Simulation summary

Heusler ScCo₂Sn by r2SCAN => net magnetic moment μ 0.29 Bohr magnetons per atom [lab value: saturation moment per atom = 0.255 μB (at 4.2 or 5 K)]
AlB₃N₃P (R3m, #160) by MS-PBEl => ΔHf -0.58 eV atom⁻¹